Simulation summary

1. CdCuSb [F4̄3m, cubic]: DFT (r2SCAN) mean atomic volume 20.9 Å3/atom
2. ordered Hf₀.₅Zr₀.₅Si₂ [P2/c, monoclinic]: DFT (PBEsol) mean atomic volume 16.0 Å3/atom
3. ordered Ge₀.₅Si₀.₅O₂ [C222₁, orthorhombic]: DFT (PBEsol) computed E_gap 4.34 eV
4. Li₇TaO₆ [R3, rhombohedral], -1% uniaxial strain along [0001]: MACE-MPA-0 (machine-learned potential) mean atomic volume 9.5 Å3/atom